Computed values

Q: What does DFT-r2SCAN give for La₂Rh₃Ir(101̄1) (R3̄m) (half a layer of Rh termination above La)?
A: The isotropic surface stress f (tensile positive) is 3.2 N/m.

Q: What does DFT-r2SCAN give for the (101) surface of CeRu2Si2 (I4/mmm) (ending in Si over Ru)?
A: The isotropic surface stress f (tensile positive) is 1.4 N/m.

Q: What does DFT-r2SCAN give for Mg₂CoIr₅B₂(001) (P4/mbm) (half a layer of Mg₂CoB₂ termination above 5 Ir)?
A: The isotropic surface stress f (tensile positive) is 1.5 N/m.

Q: What does DFT-r2SCAN give for TiW(011) (P2₁/m) (Ti termination above W)?
A: The isotropic surface stress f (tensile positive) is 2.6 N/m.

Task: estimate the DFT-r2SCAN result for delta-NiIn(100) (Pm3̄m) (half a layer of Ni termination above In).
Answer: isotropic surface stress f (tensile positive) -0.3 N/m

Q: What does DFT-r2SCAN give for zeta phase FeZn₁₃(110) (Zn termination above 2 Zn)?
A: The isotropic surface stress f (tensile positive) is 2.2 N/m.

Task: estimate the DFT-r2SCAN result for Zr₂CoP(100) (P2₁/m) (P termination above Zr).
Answer: isotropic surface stress f (tensile positive) 0.6 N/m

Q: What does DFT-r2SCAN give for the (100) surface of Cs3(HSeO4)(SeO4) (P21/m) (ending in 2 Cs over 2 O)?
A: The isotropic surface stress f (tensile positive) is -0.1 N/m.

Q: What does DFT-r2SCAN give for HoTi₂Ga₄(101) (I4/mmm) (2 Ga termination above Ti)?
A: The isotropic surface stress f (tensile positive) is 1.1 N/m.

Q: What does r2SCAN+rVV10 give for Bi₃AsSe₃(100) (P2₁/m) (Se termination above Bi)?
A: The isotropic surface stress f (tensile positive) is 0.4 N/m.

Q: What does r2SCAN+rVV10 give for Zn(BF₄)₂(110) (C2/c) (F termination above B)?
A: The isotropic surface stress f (tensile positive) is 0.0 N/m.

Q: What does DFT-r2SCAN give for Zr₅Ge₃(101̄0) (P6₃/mcm) (Ge termination above Zr)?
A: The isotropic surface stress f (tensile positive) is 3.0 N/m.

Task: estimate the DFT-r2SCAN result for Zr₃InN(130) (Cmcm) (In termination above 3 Zr).
Answer: isotropic surface stress f (tensile positive) 2.1 N/m

Q: What does DFT-r2SCAN give for ordered Hf₀.₂₅Zr₀.₇₅Ru(101̄1) (R3̄m) (half a layer of Zr termination above Ru, Zr, Ru and Hf)?
A: The isotropic surface stress f (tensile positive) is 2.1 N/m.

Task: estimate the DFT-r2SCAN result for the (010) surface of MnCo6Al5 (Cmmm) (ending in Co2Al2 over MnCo2Al).
Answer: isotropic surface stress f (tensile positive) 1.6 N/m

Q: What does DFT-r2SCAN give for Sc₂InSe(101̄0) (P6₃/mmc) (In (out of Sc₂In) termination above 2 Sc (out of Sc₂In) and 2 Se)?
A: The isotropic surface stress f (tensile positive) is 0.4 N/m.

Task: estimate the r2SCAN+rVV10 result for the (110) surface of C8H9CoNO6 (P-1) (ending in H (out of HON) over 2 H (out of 3 H), H (out of 3 H), ON (out of HON) and 2 H).
Answer: isotropic surface stress f (tensile positive) 0.1 N/m

Q: What does DFT-r2SCAN give for La₄IrPtAu₂(111) (P2/m) (La₄IrPtAu₂ termination above La₄IrPtAu₂)?
A: The isotropic surface stress f (tensile positive) is 0.7 N/m.

Q: What does DFT-r2SCAN give for the (10-10) surface of 4H-Ge (P63/mmc) (ending in Ge over 2 Ge)?
A: The isotropic surface stress f (tensile positive) is 0.3 N/m.

Q: What does DFT-r2SCAN give for NASICON-type SrMo₂(PO₄)₃(011̄2) (half a layer of Sr termination above O)?
A: The isotropic surface stress f (tensile positive) is 0.1 N/m.

Task: estimate the DFT-r2SCAN result for the (100) surface of CaMgAg (Pnma) (ending in Ag over Mg).
Answer: isotropic surface stress f (tensile positive) 0.1 N/m

Q: What does DFT-r2SCAN give for the (100) surface of TbNiGa (Pnma) (ending in Tb over Ga)?
A: The isotropic surface stress f (tensile positive) is 1.2 N/m.

Task: estimate the DFT-r2SCAN result for Tl₂TiF₆(011̄1) (P3̄m1) (2 F termination above F).
Answer: isotropic surface stress f (tensile positive) 0.3 N/m

Task: estimate the DFT-r2SCAN result for HoMnSi(001) (Pnma) (Ho termination above Si).
Answer: isotropic surface stress f (tensile positive) 0.6 N/m